Simulation summary

Ba3Fe2IrO9 (#164); r2SCAN+U; Pugh's ductility index (B/G): 2.05; longitudinal wave speed cL: 5.68 km s⁻¹; shear wave velocity: 3.09 km s⁻¹; average sound speed v_avg: 3.44 km s⁻¹; TD: 434 K; minimum lattice thermal conductivity: 1.2 W m⁻¹ K⁻¹